Q: What does DFT-PBEsol give for the point defect In<sub>Si</sub> (next to 1 Nb, 9 Si, 1 Ta and 3 W) in NbSi<sub>6</sub>TaW (P2) (1 of 24 replaced)?
A: The substitutional energy is 1.98 eV.

Q: What does DFT-r2SCAN give for the point defect Pb<sub>Al</sub> in Al<sub>4</sub>As<sub>3</sub>P (P-43m) (1 of 16 replaced)?
A: The substitutional energy is 2.39 eV.

Task: estimate the rev-vdW-DF2 result for the point defect W<sub>Nb</sub> in IrNb<sub>3</sub> (Pm-3n) (1 of 24 replaced) (remark: doubtful: it includes the strain energy of another functional's geometry).
Answer: substitutional energy 0.52 eV

Task: estimate the DFT-PBE result for the point defect Ga<sub>Zn</sub> (site 2 of 2) in CdMgS<sub>4</sub>Zn<sub>2</sub> (R3m) (1 of 8 replaced) (remark: doubtful).
Answer: substitutional energy 1.26 eV

Q: What does rev-vdW-DF2 give for the point defect As<sub>Te</sub> (next to 6 Ge) in Ge<sub>2</sub>Sc<sub>2</sub>Te<sub>5</sub> (P-3m1) (1 of 20 replaced)?
A: The substitutional energy is 0.47 eV.

Task: estimate the MACE-MPA-0 (machine-learned potential) result for the point defect Ta<sub>Zr</sub> in Ba<sub>2</sub>O<sub>6</sub>TiZr (Fm-3m) (1 of 4 replaced).
Answer: substitutional energy 0.67 eV

Q: What does PET-MAD-S 1.6 (machine-learned potential) give for a substitutional vanadium impurity at the molybdenum site in MoNbTe<sub>4</sub> (P-6m2) (1 of 4 replaced) (remark: doubtful: it includes the strain energy of another functional's geometry)?
A: The substitutional energy is -0.22 eV.

Q: What does DFT (LDA) give for the point defect Zn<sub>Co</sub> in Al<sub>3</sub>Co (P4/mmm) (1 of 8 replaced) (remark: doubtful: it includes the strain energy of another functional's geometry)?
A: The substitutional energy is 1.58 eV.

Task: estimate the DFT-PBE result for the point defect S<sub>C</sub> in CGe<sub>3</sub>Si<sub>4</sub> (Amm2) (1 of 4 replaced).
Answer: substitutional energy -2.87 eV

Task: estimate the DFT-r2SCAN result for the point defect Cl<sub>P</sub> in In<sub>2</sub>PTe (R-3m) (1 of 7 replaced).
Answer: substitutional energy -1.11 eV

Task: estimate the PET-OMat-S (machine-learned potential) result for Au substituting for Cu in NiCuAl3 (P-3m1) (1 in 6).
Answer: substitutional energy -0.17 eV

Q: What does PET-OMat-S (machine-learned potential) give for the point defect Cd<sub>Ga</sub> in AsGa (P3m1) (1 of 18 replaced)?
A: The substitutional energy is 0.77 eV.